A neutral Se monovacancy (next to 3 W) in NbWSe4 (space group P-6m2, hexagonal) (24-atom supercell) was studied in rVV10, where its average outward relaxation of the first-neighbor shell around the defect equals -0.074 Å and its largest host-atom relaxation distance equals 0.086 Å. Within PBE+D3(BJ), a two-dimensional (2D) nanosheet of TiMoSe4 (space group Pmma, orthorhombic) (4 layers thick) is found to have an electronic DOS in a window of about ±0.2 eV centered on the Fermi energy of 0.569 states/eV per atom. Within PET-OMat-S (machine-learned potential), Br substituting for S in ordered MgS0.5Se0.5 (space group C2/m, monoclinic) (biaxially strained by -2.4% in the (11-20) plane ({110} in cubic notation), substituted fraction 1/9) is found to have a substitution energy E_sub of 1.3 eV. Within r2SCAN, the (100) surface of Si3C (space group Pmn21) (5.0 Å film) is found to have a vacuum work function of 4.6 eV. Within PBE, Au2TlGa3 (space group Fmm2, orthorhombic) is found to have a mass per unit volume of 10.78 g/cm³, a mean nearest-neighbour distance of 2.762 Å, a lattice constant a of 5.996 Å, a lattice parameter b of 9.364 Å, a cell parameter along the c axis of 8.863 Å and a mean interatomic distance between thallium and its 15 nearest neighbouring atoms of 3.343 Å. Within PBEsol, In substituting for Zn (site 3 of 3) in CdZn3Se2Te2 (space group Pm) (1 in 12) is found to have a calculated largest Eg near the Fermi energy of 0.475 eV and a calculated E_LUMO − E_HOMO of 0.000 eV. A two-dimensional (2D) nanosheet of SnPt2S2Se4 (space group C2, monoclinic) (2 layers thick) was studied in r2SCAN+D3(BJ), where its harmonic mean of the directional hole effective masses equals 1.101 m₀. Hf2TiS6 (space group C2/m, monoclinic) was studied in PBEsol (remark: doubtful: it includes the strain energy of another functional's geometry), where its formation energy per atom equals -1.6 eV atom⁻¹. Within PBE+D3(BJ), a two-dimensional (2D) nanosheet of Sn2GeSe6 (space group C2/m, monoclinic) (3 layers thick) is found to have an E_vac − E_CBM of 5.5 eV. Within SevenNet-0 (machine-learned potential), a (100) slab of HfNi2Si2 (space group I4/mmm, tetragonal) (7.5 Å thick) is found to have a surface formation energy of 1.7 J m⁻². The (100) surface of Cd5S3Te2 (space group I-4m2) (4.4 Å film) was studied in PBE+D4, where its E_vac − E_CBM equals 3.8 eV. A (11-20) slab of TiClF (space group P63/mmc, hexagonal) (4.0 Å thick) was studied in LDA, where its net magnetization equals 0.4 μB per atom. Zr substituting for Na (9-fold site) in Na2Mn2AsSb (space group P4mm) (1 in 8) was studied in PBEsol (remark: doubtful: the moment doesn't fit the electron count, so bands are partly filled on this k-mesh), where its total spin moment per cell equals 0.634 Bohr magnetons and its max. atomic spin moment ms equals 3.370 Bohr magnetons. A neutral Al vacancy in wurtzite AlP (space group P63mc) (36-atom cell) was studied in PBEsol, where its average outward relaxation of the first-neighbor shell around the defect equals -0.090 Å and its largest host-atom relaxation distance equals 0.102 Å. Within PET-MAD-S 1.6 (machine-learned potential), a neutral Ta monovacancy in TaCoSb (space group F-43m, cubic) (24-atom supercell, referenced to the pure elements) is found to have an E_f of -2.7 eV. Cs4GaB3Se12 (space group P1, triclinic) was studied in SevenNet-0 (machine-learned potential), where its formation energy per atom equals -0.6 eV atom⁻¹. Within RPBE, a neutral Cl monovacancy (site 1 of 3) in Na6Cl5Br (space group C2/m, monoclinic) (36-atom supercell) is found to have a total spin moment per cell of 1.002 Bohr magnetons and a max. atomic spin moment ms of 0.013 Bohr magnetons. BiAsSb2Se3Te3 (space group Pm, monoclinic) was studied in PBE+D3(BJ), where its mass per unit volume equals 6.718 g/cm³, its mean nearest-neighbour distance equals 2.872 Å, its lattice constant a equals 7.156 Å, its lattice parameter b equals 4.116 Å, its cell parameter along the c axis equals 19.40 Å and its ∠(a, c) of the conventional cell equals 97.01 degrees. A (100) slab of PtNi5 (space group Cmmm, orthorhombic) (3.6 Å thick) was studied in PBE, where its net magnetization equals 0.7 μB per atom. A (100) slab of silica (SiO2) (ca. 13 Å thick) was studied in PBE, where its IP equals 8.6 eV. Te substituting for P in Al2NP (space group R3m, rhombohedral) (1 of 7 replaced) was studied in PET-OMat-S (machine-learned potential), where its substitution energy E_sub equals 1.6 eV. Within PBE, P substituting for As (site 1 of 2) in Al3As2Sb (space group P3m1, trigonal) (1 of 8 replaced) is found to have a lattice constant a of 4.158 Å, a cell parameter along the c axis of 10.20 Å, a mean distance between the dopant and its 4 nearest neighbours of 2.447 Å and an atomic volume change ΔΩ/Ω0 of -1.014 %. In3Sn (space group I4/mmm, tetragonal) was studied in MACE-MPA-0 (machine-learned potential), where its G_VRH equals 4.05 GPa, its E_Hill equals 11.68 GPa, its highest Γ-point phonon frequency of the simulation cell equals 104.8 cm-1 and its VRH Poisson's ratio equals 0.442. Within MS2, a neutral Ge-on-Si antisite (site 2 of 4) in SiGe (space group P3m1) (32-atom cell, Ge-rich) (remark: doubtful: it includes the strain energy of another functional's geometry) is found to have an E_f of 0.1 eV. Within PBEsol, a (001) slab of MgPb (space group Pmma, orthorhombic) (16.0 Å thick) is found to have a surface formation energy of 0.5 J m⁻². Hg4Zn2S3Te3 (space group Pm, monoclinic) was studied in PET-OMAD-S (machine-learned potential), where its highest Γ-point phonon frequency of the simulation cell equals 283.2 cm-1. Within LDA, a two-dimensional (2D) nanosheet of rhombohedral bismuth(III) selenide (space group R-3m, rhombohedral) (1 layer thick) is found to have an E_vac − E_CBM of 5.4 eV. Within HSE06@PBE, the (100) surface of GaAlN2 (space group Pmn21) (9.5 Å film) is found to have an IP of 6.8 eV. Within revPBE, a (001) slab of ZrNi (ca. 8 Å thick) is found to have a vacuum work function of 3.8 eV. S substituting for P in Na2Re2AsP (space group P4mm, tetragonal) (+3% (001) epitaxial strain, dopant fraction 1/4) was studied in PBE, where its lattice constant a equals 4.085 Å, its cell parameter along the c axis equals 7.017 Å, its mean distance between the dopant and its 4 nearest neighbours equals 2.420 Å and its atomic volume change ΔΩ/Ω0 equals -0.209 %. Within PBEsol, a neutral Be vacancy in BeSiP2 (space group R3m) (52-atom cell) is found to have an average outward relaxation of the first-neighbor shell around the defect of -0.119 Å and a largest host-atom relaxation distance of 0.122 Å. 2H-BaCoO3 (space group P63/mmc) was studied in LAK, where its net magnetization equals 0.2 μB per atom.